With r2SCAN+rVV10, we obtain for L12 CuAu3 (100)/tetragonal HgI2 (001) a d_min (film–substrate) of 2.58 angstrom and an interface dipole of 0.413 eV.
With r2SCAN+rVV10 with HSE06 band edges, we obtain for the cubic LiBr (110)/tetragonal SnO2 (100) heterojunction, lattice match 3 a valence band offset (LiBr relative to SnO2) of 1.72 eV and a conduction band offset (LiBr relative to SnO2) of 5.00 eV.
With r2SCAN+rVV10, we obtain for tetragonal ZnSiAs2 (110)/tetragonal Si3Ge (112) [diamond structure (110)] an interfacial work of separation of 2.45 J m-2, a d_min (film–substrate) of 2.34 angstrom and an interface dipole of -0.217 eV.
Calculations on cubic ScPd3 (100)/cubic CoSi (100) with r2SCAN+rVV10 yield an interfacial work of separation of 3.40 J m-2, a d_min (film–substrate) of 2.26 angstrom and a work function difference (ScPd3 minus CoSi) of 0.159 eV.